Calculated properties

orthorhombic C<sub>14</sub>H<sub>8</sub>Se<sub>2</sub> (Pbca, #61), at 1 GPa; HSE06+D3; longest distance from Se to its first shell of neighbours 1.874 Å; change in volume -8.498 %
Pb6SSeTe4 (No. 8), -3% isotropic strain within the (100) plane; HSE06; longest distance from Se to its first shell of neighbours 3.421 Å; strain normal to the (100) plane 1.657 %
orthorhombic Zr<sub>2</sub>S<sub>3</sub>Se (Fmm2, #42), at 4 GPa; rVV10; longest distance from Se to its first shell of neighbours 2.391 Å; change in volume -3.896 %
orthorhombic W<sub>2</sub>MoReSe<sub>8</sub> (Imm2, #44), +3% biaxial strain in the (010) plane; r2SCAN+D3(BJ); longest distance from Se to its first shell of neighbours 2.586 Å; strain normal to the (010) plane -1.713 %